Computed values

| formula | symmetry | case | theory | remark | total spin population on the Hf atoms [electrons] | total spin population on the O atoms [electrons] | total spin population on the Si atoms [electrons] |
|---|---|---|---|---|---|---|---|
| polar orthorhombic HfO2 | Pca2_1 | Si substituting for Hf adjacent to Si substituting for Hf, charge +1, spin 1/2, about C1 symmetry | DD-PBE0 on HSE06 geometries | a lower, rearranged state exists; the electron may be partly the host's own | -0.01 | 1.03 | -0.02 |